* ordered KTa0.5Nb0.5O3 [#44], biaxially strained by -1% in the (010) plane: optB86b-vdW (remark: doubtful: the cell's symmetry or starting geometry may have kept it from a lower structure) calculated smallest direct gap 1.828 eV
* NiPtCu8 [#83], biaxially strained by -0.8% in the (001) plane: PET-MAD-S 1.6 (machine-learned potential) lowest optical phonon at the zone centre (negative if imaginary) 113.0 cm⁻¹
* CaYRh2 [Cmmm]: HSE volume 19.9 Å³/atom
* ordered Mg0.5Zn0.5Se [#160]: evGW0@r2SCAN calculated smallest direct gap 3.344 eV
* MoPtS3Te [#156]: HSE (remark: doubtful: it includes the strain energy of another functional's geometry) formation energy -0.37 eV/atom
* SrPtSeO6 [P312], on the lattice of SrPtWO6: HSE calculated band gap 3.48 eV
* MgAs2O6 [#162]: SevenNet-l3i5 (machine-learned potential) formation energy -1.59 eV/atom
* BaCa2Br6 [#162], -1.2% uniaxial strain parallel to [0001]: PET-OMat-S (machine-learned potential) volume 38.0 Å³/atom
* Sr2GaPO6 [#225]: GGA-PBEsol (remark: without LO-TO splitting) highest zone-center phonon 809 cm-1
* CaGeO3 perovskite [Pnma]: GW (G₀W₀@HSE06) calculated band gap 4.98 eV
* ordered Si0.5Ge0.125Sn0.375 [#160], biaxially strained by -1% in the (0001) plane: TM calculated band gap 0.00 eV
* ordered CdSe0.25Te0.75 [#65]: r²SCAN formation energy -0.44 eV/atom